Computed values

w-ZnO with 4.17% Ga and 2.08% compensating vacancies on the cation sublattice, stress-free, one quasi-random Zn45Ga2O48 cell, uniform polarization reversal through the layered hexagonal structure
functional: r2SCAN+rVV10
remark: this method missed its lab check; real films switch at far lower fields
Ec,int from the path's maximum slope, forward direction: 16.6 MV/cm
Ec,int from the path's maximum slope, backward direction: 14.9 MV/cm

α-quartz SiO2(10-10) with 7.6 vicinal silanols per 100 Å², etch step (*O)2SiF2 + HF(g) + NH3(g) → (*O)SiF3 + *OH + NH3(g) (HF breaking the Si-O back bond, with NH3 as the proton's relay; once the site has reacted with 1 HF), 1.31 nm² cell
functional: HSE06-D3(BJ)//r2SCAN+rVV10
remark: r2SCAN+rVV10 missed its lab check on barriers; a better way to the gas may need less; a lower path may exist; a proton is already shared or passed in the adsorbed state
max(E_later − E_earlier) over all pairs of states on the reaction pathway, desorption included: 1.65 eV

β-Ga2O3 (space group C2/m, #12), Fe_Ga-Si_Ga associate, charge +1, spin 5/2, on the Ga site with 4 O at a mean 1.84 Å and the Ga site with 6 O at a mean 2.00 Å, about Cs symmetry, nucleus: O with 2 Ga at 1.83 to 1.94 Å and 1 Fe at 1.95 Å, 1.95 Å from the atom with the most spin, mean of 2 alike
functional: HSE06
PAW-sphere p spin population of the atom: 0.110 electrons

bare Nb(100), recoil ejection of Nb from the surface, kick along the outward normal to the Nb atom, which has 9 Nb-Nb bonds to the surface and is outermost, 0.87 nm² cell at 0 K
functional: r2SCAN molecular dynamics
remark: this method missed its lab check on differences between elements' cohesive energies; from the kinematics of one elastic head-on hit from behind, so not a sputtering threshold
incident He ion energy Ei at which T_max reaches the recoil threshold: 46.8 eV
incident Ne ion energy Ei at which T_max reaches the recoil threshold: 12.6 eV
incident Ar ion energy Ei at which T_max reaches the recoil threshold: 8.82 eV
incident Kr ion energy Ei at which T_max reaches the recoil threshold: 7.44 eV
incident Xe ion energy Ei at which T_max reaches the recoil threshold: 7.64 eV
threshold electron energy for knock-on ejection: 252 keV

zirconium silicide (ZrSi2) (space group Cmcm, #63), migration of the oxygen interstitial
functional: r2SCAN+rVV10 on rescaled r2SCAN geometries
remark: not checked against measurements; an unconverged hop may be higher
migration energy Em within the (010) plane excluding ZPE: 0.75 eV
ZPE-corrected (010) in-plane migration barrier (ZPE from r2SCAN): 0.72 eV

amorphous phase of TiSi2O6, reaction Si-O + NH3 → Si-NH2 + H-O of one molecule with one Si-O bond, at one 1.64 Å bond picked for a low transition state, with the attacked Si bonded to 4 O, and the leaving O to 1 Si and 1 Ti at an angle of 140° to the bond
functional: PBE0-D3(BJ) on r2SCAN+rVV10 geometries
remark: the same calculation in r2SCAN+rVV10 missed its lab check on reaction energies; a learned potential made the glass; the search is unsure in glasses with a metal
overall reaction energy from the free gas molecule and guest-free glass to the product (negative if downhill): -0.78 eV

bare ZrO2(-111) (monoclinic), reaction Sn(NMe2)4 → Sn(NMe2)3* + NMe2* (dissociative adsorption), 1.33 nm² cell
functional: r2SCAN+rVV10
remark: charges from the smooth valence density
total Bader charge of the incoming gas-phase atoms at the transition state: 0.04 e
Σq_Bader over the gas-derived atoms, products adsorbed: 0.05 e

the reaction Ir(cod)(Cp)* → Ir(cyclo[CCH2CH2CHCHCH2CH2CH])(Cp)* + H* on Ir(100), cod: 1,5-cyclooctadiene
functional: optB88-vdW//rev-vdW-DF2
remark: the same calculation in rev-vdW-DF2 missed its lab check
forward activation barrier from the adsorbed reactant: 0.77 eV
TS energy vs. gas-phase reactant: -0.94 eV

indium gallium zinc oxide (InGaZnO4) (space group P2/m, #10), Li_Zn-Sn_Ga associate, Ga and Zn ordered in rows, charge +1, spin 1/2, about C1 symmetry, nucleus: In with 6 O at 2.15 to 2.24 Å, 4.61 Å from the atom with the most spin
functional: DD-PBE0 on HSE06 geometries
remark: the isotropic part lacks core polarization
A_iso(¹¹⁵In): -17.7 MHz
¹¹⁵In dipolar hyperfine coupling T (A∥ = A_iso + 2T): 0.50 MHz

6-layer stack of BN in Ab Bc Ca Ab Ca Bc stacking, sites lettered from the bottom, anions in capitals
functional: r2SCAN+rVV10
remark: not checked against measurements
vacuum-aligned VBM at K (upper-side vacuum): -5.969 eV
layer-resolved VBM weight (layer 1, numbered bottom to top): 100 %
layer-resolved VBM weight (layer 2, numbered bottom to top): 0.00 %
layer-resolved VBM weight (layer 3, numbered bottom to top): 0.00 %
layer-resolved VBM weight (layer 4, numbered bottom to top): 0.00 %
layer-resolved VBM weight (layer 5, numbered bottom to top): 0.00 %

Si vacancy with added 3 H near the interface of pseudomorphic Si0.5Ge0.5 on Si(001), 3.4 Å into the Si from interface 1
functional: r2SCAN
remark: one site in one model; shallow levels aren't counted
equilibrium charge state with EF = E_VBM of Si0.5Ge0.5: 0.00 e
equilibrium charge state with EF at the conduction band edge of Si0.5Ge0.5: -1 e

tetragonal (P42/nmc) Hf0.5Zr0.5O2, clamped to the polar phase's (011) plane at -2% biaxial strain, in its own lowest orientation, one quasi-random Hf16Zr16O64 cell
functional: r2SCAN
remark: the same calculation in r2SCAN+rVV10 missed its lab check; the tetragonal cell has distorted in this method
ΔE vs. polar Pca21 film: 18.4 meV per formula unit